{"formula": "hexagonal Hf1 Po1", "sg": "P6_3/mmc", "xc": "HISS", "lowest optical-branch frequency at the BZ center (negative for an imaginary mode) [1/cm]": 75.05}
{"formula": "orthorhombic Al3 As2 N1", "sg": "Imm2", "xc": "MACE-MPA-0 (machine-learned potential)", "remark": "doubtful: it relaxed to a cell whose proportions differ from the given one's by over 8%", "V/N [Å3/atom]": 18.1}